Simulation summary

[PBEsol] Sb solute at the Σ13 (510)/[001] symmetrical tilt grain boundary of bcc Mo, 0.76 nm² per solute atom (remark: only its sign in r2SCAN was checked against measurements): change in Griffith work of interfacial separation per solute atom (Rice-Wang, negative if embrittling), solute at the energetically preferred site on either fracture surface = -2.22 eV